DFT results

In5Sn6 [C2/m], (100) surface, 9.1 Å film
functional: DFT-HSE06
remark: doubtful
DOS near EF (about ±0.2 eV): 0.339 states/eV per atom